DFT results

Formula; Space group; System; Method; Result
4H-SiC; P63mc; F on C's site next to a vacancy of Si, 4H polytype, charge -2, spin 1/2, on the hexagonal site of Si and the quasi-cubic site of C, about C1 symmetry, nucleus: C with 3 Si at 1.78 to 1.79 Å, 3.35 Å from the atom with the most spin; DFT-HSE06; "isotropic ¹³C hyperfine coupling a 20.5 MHz; axial ¹³C hyperfine coupling b (A∥ = a + 2b) 5.15 MHz; net spin on the atom (in its Voronoi cell) 0.054 electrons; net s spin on the atom (in its PAW sphere) 0.004 electrons; net p spin on the atom (in its PAW sphere) 0.028 electrons"
diamond (C); -; oxygen substitutional, charge -1, spin 1/2, about Cs symmetry, nucleus: C with 3 C at 1.46 to 1.48 Å, 2.94 Å from the atom with the most spin; DD-PBE0 on HSE06 geometries; "isotropic ¹³C hyperfine coupling a 79.1 MHz; axial ¹³C hyperfine coupling b (A∥ = a + 2b) 26.5 MHz; net spin on the atom (in its Voronoi cell) 0.221 electrons"